Computed values

Calculations on the initial uptake of HfCl4 after the inhibitor bis(dimethylamino)dimethylsilane (100 Pa; a full layer wherever it stays) on bare Ru(0001) versus amorphous HfO2 with 6.7 OH per nm² (precursor at 10 Pa) with transition-state theory on optB88-vdW//r2SCAN+rVV10 (no better than guessing on published processes) (remark: r2SCAN+rVV10 missed its lab check on sticking probabilities; first steps on ideal surfaces, not a film's selectivity; one patch of a glass that a learned potential made; the limits are for a further step that takes 1 s or no time; this approach missed its lab check on selectivity; uptake on HfO2 may be too high; uptake on Ru(0001) may be too high) yield a lower limit of log10 of the uptake rate on Ru(0001) over that on HfO2 (150 °C) of -5.0, a lower limit of log10 of the uptake rate on Ru(0001) over that on HfO2 (250 °C) of -7.3, a lower limit of log10 of the uptake rate on Ru(0001) over that on HfO2 (350 °C) of -8.3, a upper limit of log10 of the uptake rate on Ru(0001) over that on HfO2 (150 °C) of -1.0, a upper limit of log10 of the uptake rate on Ru(0001) over that on HfO2 (250 °C) of -1.7 and a upper limit of log10 of the uptake rate on Ru(0001) over that on HfO2 (350 °C) of -1.6.